{"compound": "an O vacancy with added H near the interface of orthorhombic HfO2(100) on amorphous SiO2", "system": "0.3 Å into the orthorhombic HfO2 from interface 1", "method": "TASK", "remark": "one site in one model; includes a wider rearrangement of the stack; the same calculation in HSE06 missed its lab check", "(+1/-1) charge transition level above the VBM of orthorhombic HfO2 [eV]": 3.79}
{"compound": "hydrogen at an interstitial site near the junction of orthorhombic-phase HfO2(100) and amorphous Al2O3", "system": "z = 3.6 Å into a-Al2O3 (z = 0 at interface 1), nearest bonded atoms 1 O at q = +1 and 2 Al at q = -1", "method": "r2SCAN", "remark": "one site in one model; a metastable level in HSE06; includes a wider rearrangement of the stack; the same calculation in HSE06 missed its lab check", "(+1/0) charge transition level above the VBM of orthorhombic HfO2 [eV]": 4.63}